Computed values

Q: What does HSE give for W at the Si position in 3C-SiC [F-43m] (3C polytype, charge 0, spin 1, about Td symmetry, nucleus: W with 4 C at 2.03 Å, part of the defect and with the most spin) (remark: transition-metal guests' couplings missed their lab check; much of the isotropic part may be the PAW potential's error; the PAW potential made test molecules' isotropic parts too large; the orbital term is left out, and may be large; the isotropic part lacks core polarization; in a test radical the isotropic part was over 25% off the all-electron value)?
A: The ¹⁸³W hyperfine tensor principal value of smallest magnitude is -89.0 MHz, the intermediate-magnitude principal value of A(¹⁸³W) is -89.0 MHz and the tungsten-183 hyperfine interaction tensor eigenvalue of greatest magnitude is -89.0 MHz.